First-principles data

* HgTiO3 (R3c): DFT (LDA) volumetric mass density 8.92 g/cm3
* CaCu<sub>4</sub>Au intermetallic (F-43m): DFT-r2SCAN volumetric mass density 9.18 g/cm3, energy relative to competing phases 77 meV per atom, cohesive energy 3.72 eV/atom, density of states at the Fermi energy 0.45 per eV per atom
* Ag<sub>5</sub>Sn<sub>2</sub>Cl<sub>9</sub> (silver tin chloride) (I4/mmm): DFT-r2SCAN volumetric mass density 4.44 g/cm3, energy relative to competing phases 86 meV per atom, cohesive energy 2.76 eV/atom
* Li2Si2O5 (P1): DFT-PBEsol volumetric mass density 2.26 g/cm3 [lab value: Li2Si2O5 (phase not stated): density 2.45 g/cm³ (single crystal)]